Crystal & Symmetry & Case & Theory & Result \\
\hline
trigonal CaAl2Ge2 & No. 164 & pair: Al Ge & PET-MAD scaled to r2SCAN, in a cluster expansion on structures that the potential relaxed and DFT didn't & share of antisites at 1000 K by a learned potential's cluster expansion, scaled to DFT 0.0 %; ordering energy by a learned potential's cluster expansion, scaled to DFT 301 meV per atom \\
tetragonal Sc2Rh5CuB2 & No. 127 & - & DFT (r2SCAN) & computed band gap 0.00 eV \\